Calculated properties

When 3C-SiC (space group F-43m) is calculated with WC (remark: doubtful: it includes the strain energy of another functional's geometry), the energy relative to the P63mc (form 1) phase is 0.64 meV/atom.
When wurtzite ZnS (starting from the wurtzite structure) is calculated with PBEsol (remark: doubtful: it includes the strain energy of another functional's geometry), the energy relative to the P63mc (form 1) phase is 1.19 meV/atom.